Simulation summary

Zn2CdMgO4 (R3m) by LDA → calculated bandgap 0.4 eV
In4SbSe3 (I4/mmm) by r²SCAN → atomic volume 26 A^3/atom
ZrAl2 (I41/amd) by PET-OMat-S (machine-learned potential) → C44 80.38 GPa, Hill-averaged Poisson ratio 0.209, isotropic aggregate VP 6.686 km/s, polycrystalline shear wave velocity 4.056 km/s, Debye temperature from elastic constants 507.9 K
Mo2InKO8 (P-3m1) by LDA (remark: doubtful) → conduction-band effective mass 2.76 m0
MnBa2Se4 (Fmmm), -2% [100] uniaxial strain by PBEsol+DMFT (remark: not the ground state) → largest long-lived d-shell local moment in the paramagnetic state 3.465 μB, maximum short-time (τ = 0) d-shell moment 3.651 μB
SO3 (sulfur trioxide) (P21/c), applied [001]–[010] shear of +2.25% by r2SCAN+D3(BJ) → conduction-band effective mass 0.79 m0
AlNi2Hf2As (I-42d), -1% [001] uniaxial strain by evGW@r2SCAN → calculated Eg (direct) 1.190 eV
K2Fr4ICl5 (P-3m1), pressure: 4 GPa by GGA-PBEsol → conduction-band effective mass 0.38 m0